DFT results

| compound | theory | remark | valence offset (film less substrate) [eV] | conduction offset (film less substrate) [eV] |
|---|---|---|---|---|
| AgAlS2 (103)/CuInS2 (103) heterointerface | r²SCAN+rVV10 with HSE06 band edges | - | -0.932 | 1.07 |
| cubic GaN (110)/Xe (110) heterointerface | r²SCAN+rVV10 with HSE06 band edges | - | 2.12 | -1.84 |
| CsS (101)/CdP2 (100) heterointerface, lattice match 2 | r²SCAN+rVV10 with HSE06 band edges | - | -1.15 | -0.564 |
| KLaO2 (0001)/CeO2 (111) heterointerface | r²SCAN+rVV10 with HSE06 band edges | - | 1.97 | 3.62 |
| SrMg2N2 (10-11)/rhombohedral Al2O3 (01-12) heterointerface, lattice match 2 | r²SCAN+rVV10 with HSE06 band edges | - | 3.36 | -1.89 |
| MgCl2 (0001)/Na2Se (111) heterointerface | r²SCAN+rVV10 with HSE06 band edges | - | -4.61 | -0.555 |
| La2Si2O7 (011)/CaTiO3 (100) heterointerface, lattice match 2 | r²SCAN+rVV10 with HSE06 band edges | - | 0.455 | 3.48 |
| InPO4 (011)/cubic ZnS (100) heterointerface | r²SCAN+rVV10 with HSE06 band edges | - | -1.51 | -0.383 |
| hexagonal GaN (11-20)/AlP (110) heterointerface | r²SCAN+rVV10 with HSE06 band edges | - | -0.997 | -0.0628 |
| SrO (100)/TeO2 (100) heterointerface | r²SCAN+rVV10 with HSE06 band edges | - | 0.172 | 0.821 |
| NaHoS2 (10-14)/CuGaSe2 (110) heterointerface, lattice match 2 | r²SCAN+rVV10 with HSE06 band edges | 4f levels left out | -1.74 | 0.00970 |
| AgI (100)/TaON (11-1) heterointerface | r²SCAN+rVV10 with HSE06 band edges | - | 1.63 | 0.828 |
| PrScO3 (100)/CuGaSe2 (110) heterointerface | r²SCAN+rVV10 with HSE06 band edges | 4f levels left out | -2.74 | 1.96 |
| GaP (110)/Nb2O5 (100) heterointerface | r²SCAN+rVV10 with HSE06 band edges | - | 2.58 | 0.684 |
| Ba2ZrS4 (001)/rhombohedral Al2O3 (01-12) heterointerface | r²SCAN+rVV10 with HSE06 band edges | - | 2.21 | -4.63 |
| InGaP2 (001) [zincblende (100)]/cubic ZnS (110) heterointerface | r²SCAN+rVV10 with HSE06 band edges | - | 0.922 | -0.702 |
| PrNbO4 (010)/Ta3N5 (110) heterointerface | r²SCAN+rVV10 with HSE06 band edges | 4f levels left out | -2.57 | 0.432 |
| Cs2S (001)/Cu2ZnGeSe4 (001) heterointerface | r²SCAN+rVV10 with HSE06 band edges | - | -0.499 | 1.92 |
| SnTe (100)/InP (110) heterointerface | r²SCAN+rVV10 with HSE06 band edges | - | 1.28 | 0.157 |
| LiO (0001)/TiO2 (101) (P42/mnm) heterointerface | r²SCAN+rVV10 with HSE06 band edges | - | 1.86 | 2.85 |
| P-421m BaS3(100) on P63mc CdSe(10-10) | r²SCAN+rVV10 with HSE06 band edges | - | -0.0998 | 0.895 |
| cubic ZnS (110)/ThO2 (110) heterointerface | r²SCAN+rVV10 with HSE06 band edges | - | 1.69 | -0.940 |
| I-42d CuBS2(110) on R-3c ZnCO3(10-14) | r²SCAN+rVV10 with HSE06 band edges | - | 2.41 | -0.693 |
| hexagonal MoTe2 (0001)/MgAl2Se4 (0001) heterointerface | r²SCAN+rVV10 with HSE06 band edges | - | 0.444 | -0.306 |